Simulation summary

compound; case; method; remark; result
substitutional Cl on Al sites at the IrAl(110)/TaN(0001) interface (WC-type TaN, Ta-terminated); area per solute 1.14 nm², supercell with 9:16 surface cells, rotation angle 5.9°, in-plane strains in TaN of -0.4% and -4.2%; r²SCAN; "this method missed its lab check; an idealized interface, with no sites tried inside the TaN; the host has moments that may be an artifact; the conductor would break within itself first"; "change in ideal work of separation per segregant atom, Rice-Wang thermodynamic model, segregant on the TaN fracture surface (negative if embrittling) -3.43 eV; ΔW_sep (solute on the TaN fracture surface) -0.48 J m⁻²"
substitutional Mn on the Al site at the Σ3 (111)[1-10] symmetric tilt grain boundary of CsCl-type NiAl; areal solute density 1/0.57 nm⁻²; RPBE; not checked against measurements; Rice-Wang strengthening energy per solute atom (positive = strengthening, negative = embrittling), solute in its most stable site on either fracture surface -0.08 eV
Cl_Si substitutional defect at the (110) twin boundary in MnP-type NiSi; areal solute density 1/0.68 nm⁻²; r²SCAN; "not checked against measurements; the fracture surfaces are metastable"; "solute-induced change in the work of separation per solute atom in the Rice-Wang model, solute staying where cleavage leaves it (negative = embrittling) -2.96 eV; change in work of separation per area, solute retained at the site exposed by cleavage -0.70 J m⁻²; ΔE_seg,surf vs substitutional site in bulk NiSi, as-cleaved solute position, negative if bound -3.44 eV"
bcc Mo Σ5 (001) twist grain boundary containing Nb; areal solute density 1/0.99 nm⁻²; RPBE; only its sign in r2SCAN was checked against measurements; Rice-Wang strengthening energy per solute atom (positive = strengthening, negative = embrittling), solute in its most stable site on either fracture surface 0.00 eV